Computed values

ωB97X-D3(BJ) gives the gas-phase conversion of Pt(CH₃)F(CO)₂ to PtF₂(CO)₂ via protonolysis by HF with release of CH₄ a new Pt–F bond length in the first product of 1.92 Å, a Pt-F Mayer BO (bond formed, product 1) of 0.69, a Hirshfeld charge q(Pt) in the first product of 0.44 e, a H-C bond length in the second product (bond formed by the reaction) of 1.10 Å and a H–C Mayer bond order in the second product (new bond) of 1.00.
ωB97X-D3(BJ) predicts that the gas-phase ligand-exchange reaction Pt(CH₃)₂F₄ + Al(CH₃)₃ → Pt(CH₃)₃F₃ + Al(CH₃)₂F has a length of the first reactant's platinum–fluorine bond undergoing reaction of 1.96 Å, a Mayer bond order (MBO) of the reactive Pt–F bond in the first reactant of 0.65, a Hirshfeld stockholder charge of the first reactant's platinum atom of 0.77 e, a reacting Al-C bond distance in reactant 2 of 1.96 Å, a Mayer bond order (MBO) of the reactive Al–C bond in the second reactant of 1.05 and a q(Al) (Hirshfeld, second reactant) of 0.59 e.
ωB97X-D3(BJ) gives the encounter complex in the gas-phase protolytic reaction of Pt(CH₃O)F₅ with CH₃OH yielding Pt(CH₃O)₂F₄ and HF (triplet multiplicity) a length of the Pt–F bond that is cleaved in the reaction of 2.03 Å, a Pt-F MBO (bond broken on reaction) of 0.43, a length of the H–O bond that is cleaved in the reaction of 1.21 Å, a H-O MBO (bond broken on reaction) of 0.50, a d(Pt–O) for the bond formed by the reaction of 3.65 Å and a Pt-O Mayer bond order (bond formed by the reaction) of 0.00.